MnFe4Co3 in R-3m by r2SCAN-L → density of states within about 0.4 eV of the Fermi level 0.589 states/eV per atom, spin polarisation near the Fermi level 12.49 %, largest spin moment on one atom 2.998 μB